First-principles data

1. 1T-ZrS₂ (#164), substitutional P impurity at the S site, in the growth environment that most promotes this defect: r2SCAN+rVV10 with HSE06 band edges formation energy (E_F = E_g/2) 1.11 eV
2. orthorhombic BaCaMgAsP (#36), substitutional La impurity at the Ca site, in the growth environment that most promotes this defect: r2SCAN+rVV10 with HSE06 band edges (remark: further charges may be stable) formation energy (E_F = E_g/2) -0.02 eV
3. beta-Zn₂P₂O₇, O vacancy defect, 8j site at (0.22, 0.15, 0.22), most favorable growth conditions for the defect: r2SCAN with HSE06 band edges (remark: further charges may be stable) formation energy (E_F = E_g/2) 1.31 eV
4. Ag2CuAsO4 (P1), Cu vacancy, in the growth that favours it most: r2SCAN with HSE06 band edges (remark: further charges may be stable) formation energy (E_F = E_g/2) 0.51 eV
5. Ca2Ge (Pnma), V on Ca's site, site 4c at 0.15 0.25 0.58, in the growth that favours it most: r2SCAN with HSE06 band edges formation energy (E_F = E_g/2) 1.27 eV
6. hexagonal Y₃CuSiS₇ (#173), substitutional Cr impurity at the Cu site, in the growth environment that most promotes this defect: r2SCAN with HSE06 band edges (remark: further charges may be stable) formation energy (E_F = E_g/2) 0.75 eV
7. triclinic Ca₂(Se₂O₅)(SeO₃) (#2), substitutional N impurity at the O site, most favourable growth environment for this defect, position 2i, (x, y, z) = (0.25, 0.07, 0.96): r2SCAN with HSE06 band edges formation energy (E_F = E_g/2) 3.66 eV
8. triclinic C₉H₂₁P (#2), substitutional N impurity at the C site, 2i site at (0.22, 0.33, 0.44), in equilibrium with the host's decomposition products: r2SCAN+rVV10 with HSE06 band edges formation energy (E_F = E_g/2) 2.06 eV